Crystal & Symmetry & Theory & Remark & ⟨d⟩ from the Li site to its 2 NNs [Å] \\
\hline
layered lithium manganese(III) oxide & - & DFT-r2SCAN & not the ground state & 2.092 \\
lithium metaborate & C2/c & HSE06+D3 & - & 1.876 \\